Compound, Symmetry, Theory, Remark, Energy of mixing from TiTa2Mo and TiTa2W in the Immm structure [meV/atom]
Mo1 Ta6 Ti3 W2, Immm, SOGGA, doubtful: it includes the strain energy of another functional's geometry, 0.452